formula; symmetry; case; method; remark; result
monoclinic HfO2; P21/c; N on O's site next to Ti on Hf's site, charge 0, spin 1/2, on the O site with 3 Hf at a mean 2.08 Å, about C1 symmetry, nucleus: Ti with 6 O at 1.87 to 2.29 Å and 1 N at 1.95 Å, part of the defect, 1.95 Å from the atom with the most spin; HSE06 hybrid DFT; this charge is never the stable one; "Voronoi spin population of the atom -0.027 electrons; N_s↑ − N_s↓ in the atom's PAW sphere -0.002 electrons; l = 1 component of the spin population in the atom's PAW sphere -0.002 electrons; d-orbital spin population in the atom's PAW sphere -0.030 electrons"
diamond cubic Si; Fd-3m; Te on Si's site next to interstitial O, charge +1, spin 1/2, about Cs symmetry, nucleus: Si with 3 Si at 2.33 to 2.34 Å and 1 Te at 2.58 Å, 4.44 Å from the atom with the most spin; PBEsol on HSE06 geometries; probably depends on the cell's size; Voronoi spin population of the atom 0.053 electrons
3C-SiC; F-43m; Mn on Si's site, 3C polytype, charge +1, spin 1, about Td symmetry, nucleus: Si with 4 C at 1.88 to 1.89 Å, 4.36 Å from the atom with the most spin, mean of 6 alike; r²SCAN on HSE06 geometries; may be spin-contaminated; Voronoi spin population of the atom 0.000 electrons
HZO; Pc; complex of a La substitutional on Hf and a W substitutional on Hf, polar orthorhombic phase, Hf and Zr in alternate (001) planes, charge -1, spin 1, about C1 symmetry, nucleus: W with 7 O at 2.02 to 2.19 Å, part of the defect and with the most spin; HSE06 hybrid DFT; -; "Voronoi spin population of the atom 1.515 electrons; N_s↑ − N_s↓ in the atom's PAW sphere 0.070 electrons; l = 1 component of the spin population in the atom's PAW sphere 0.005 electrons; d-orbital spin population in the atom's PAW sphere 1.448 electrons; f component of the site's PAW-sphere spin magnetisation 0.001 electrons"